{"compound": "FePt6Ni", "space_group": "P4/mmm", "system": "+1% biaxial strain in the (001) plane", "method": "SCAN+rVV10", "electronic density of states near the Fermi level (within about 0.2 eV) [states/eV per atom]": 0.824, "largest single-site spin moment (m_max) [μ_B]": 3.505}
{"compound": "MnP-type NiGe", "method": "WC", "electronic density of states near the Fermi level (within about 0.2 eV) [states/eV per atom]": 0.291}